Computed values

crystal, symmetry, system, functional, remark, result, measured
ClO2F7, C2, -, r2SCAN+rVV10, -, formation energy -0.48 eV per atom, -
(NH4)2PdCl4, P422, -, HSE06+D3, -, volume 14.1 Å³ per atom, -
SrNiN, P4/mmm, -, r2SCAN+rVV10, -, density 5.26 g/cm³; cohesive energy 4.55 eV/atom, -
BaCdSbH, P-3m1, -, G₀W₀@r2SCAN (with r2SCAN's spin-orbit coupling added), -, calculated least direct gap by G0W0 with spin-orbit coupling 1.26 eV; calculated excess of the least direct gap over the band gap by G0W0 with spin-orbit coupling 0.00 eV, -
RbK2Au3P2, R-3m, -, r2SCAN meta-GGA, -, volume 27.4 Å³ per atom, -
GeSb2Te4, R3m, -, "r2SCAN, averaged at 300 K", -, mean hole mass 0.17 mₑ, -
Pd3Ag5Cd8, P4/mmm, -, r2SCAN meta-GGA, -, volume 18.0 Å³ per atom, -
Cu3Au-type NaPb3, -, -, "phonons alone in r2SCAN, at 300 K", -, mean free path of electrons at 300 K in r2SCAN 3.8 nm, -
ZrNb2O6F2, Cmm2, -, "r2SCAN, of the electrons alone, at long wavelengths", -, refractive index 1.969; birefringence 0.214, -
SrMgBiH, P3m1, "temperature: 600, doping: 20", a relaxation time of 10 fs in r2SCAN with spin-orbit coupling, -, peak power factor with electrons at 600 K for 10 fs 50.2 μW/(cm K²); peak power factor with holes at 600 K for 10 fs 22.6 μW/(cm K²), -
tetragonal zirconium oxide sulfide, -, -, DD-r2SCANH with spin-orbit coupling, -, calculated band gap 1.72 eV, -
lithium orthotitanate (Li4TiO4), Cmcm, -, r2SCAN meta-GGA, -, net magnetic moment 0.00 μB per atom, -
RbScSe4, P4/nbm, -, HSE06 hybrid DFT, -, calculated band gap 0.92 eV, -
BaLaPt4Ge4, Pm, -, r2SCAN meta-GGA, -, density 11.05 g/cm³; cohesive energy 5.34 eV/atom; states at Fermi level 0.48 per eV per atom, -
ZnBr3Cl, P2_1/m, -, r2SCAN+rVV10, -, net magnetic moment 0.00 μB per atom, -
Cd2SeCl2, P3m1, -, r2SCAN+D4, -, formation energy -1.01 eV per atom, -
Ge3Ir2Te3, R-3, start: r²SCAN, G₀W₀@r2SCAN, -, least direct gap by G0W0 from r2SCAN 0.96 eV; excess of the least direct gap over the band gap by G0W0 from r2SCAN 0.00 eV, -
bismuth scandium oxide (BiScO3), R3m, -, r2SCAN meta-GGA, without LO-TO splitting, highest zone-center phonon frequency 617 cm⁻¹, -
NaHgSb, P6_3mc, -, "PET-OMAD, quasi-harmonic to first order, on a structure that the potential relaxed and DFT didn't", -, mean linear thermal expansion at 300 K by a learned potential 18.4 10⁻⁶/K; mean Grüneisen parameter at 300 K by a learned potential 1.29; thermal pressure coefficient at 300 K by a learned potential 2.04 MPa/K; thermal expansion along a at 300 K by a learned potential 11.5 10⁻⁶/K; thermal expansion along b at 300 K by a learned potential 11.5 10⁻⁶/K; thermal expansion along c at 300 K by a learned potential 32.1 10⁻⁶/K, -
RbAuTe, Cmcm, "temperature: 600, doping: 20", scattering in proportion to the density of states in r2SCAN with spin-orbit coupling, -, "Seebeck coefficient with 10²⁰ electrons per cm³ at 600 K, with scattering in proportion to the density of states -85 μV/K; Seebeck coefficient with 10²⁰ holes per cm³ at 600 K, with scattering in proportion to the density of states 100 μV/K", -
ZrTe5, Cmcm, -, r2SCAN+rVV10, -, plasmonic quality −ε1/ε2 at 633 nm 0.00; reflectance at 633 nm 47 %, -
K2HgF2, I4/mmm, -, r2SCAN+rVV10, -, net magnetic moment 0.00 μB per atom, -
Ca2ZnP2, Pmmn, -, "r2SCAN, of the electrons alone, at long wavelengths", -, refractive index 2.963; birefringence 0.190, -
LaCuS2, P2_1/c, -, r2SCAN meta-GGA, -, density-of-states mass of the electrons 0.74 mₑ; electron mass in the lightest direction 0.50 mₑ; electron mass in the heaviest direction 1.74 mₑ; electrons' distance to the next band at their edge 0.93 eV; density-of-states mass of the holes 0.84 mₑ; hole mass in the lightest direction 0.31 mₑ, -
KLiO, P213, -, r2SCAN+rVV10, -, formation energy -1.57 eV per atom, -
Bi2SnS4, R-3m, -, r2SCAN meta-GGA, without LO-TO splitting, highest zone-center phonon frequency 258 cm⁻¹, -
Ti2Mo, P-3m1, -, PBEsol with the coupling to phonons, -, Sommerfeld coefficient γ 16.00 mJ/(mol K²), -
LiW2N4H3, R3m, -, vdW-DF3-opt2, -, volume 8.3 Å³ per atom, -
BiInTe3, R3m, -, "r2SCAN, of the electrons alone, at long wavelengths", -, birefringence 0.365; refractive index 3.571, -
Ca2PbF6, Immm, -, "HSE06, of the electrons alone, at long wavelengths", -, birefringence 0.011; refractive index 1.563, -
Sc2TiGeC2, P6_3/mmc, -, r2SCAN meta-GGA, -, net magnetic moment 0.00 μB per atom, -
antimony sesquioxide (Sb2O3), Pnma, -, HSE06 hybrid DFT, -, calculated band gap 3.94 eV, Sb2O3 (phase not stated): band gap = 4.2 eV